First-principles data

We ran HSE06@PBE on a (110) slab of hafnium silicate in I41/amd (7.0 Å film) and found that its calculated smallest direct gap is 6.082 eV.